crystal; space group; method; first plasmon energy Ep (best-conducting or mean polarisation) [eV]
tetragonal ThCoIn5; P4/mmm; r2SCAN, for the best-conducting or the mean polarisation; 12.95
MgAuIn; F-43m; r2SCAN, for the best-conducting or the mean polarisation; 2.78